First-principles data

When a dilute Hf impurity in Ti$_{4}$BN$_{2}$ (space group Cmcm, No. 63) is calculated with r²SCAN, the ΔH$_{sol}$(Hf on Ti site) is -0.22 eV, the solution energy of Hf on the Ti site at saturation is 0.15 eV and the volume change per Hf atom substituting for Ti is 4.6 Å^3.

We ran r²SCAN on a dilute Hf impurity in α-Ti and found that its ΔH$_{sol}$(Hf on Ti site) is 0.16 eV, its solution energy of Hf on the Ti site at saturation is 0.21 eV, its volume change per Hf atom substituting for Ti is 5.2 Å^3 and its solute–vacancy binding energy of Hf substituting for Ti is 0.09 eV.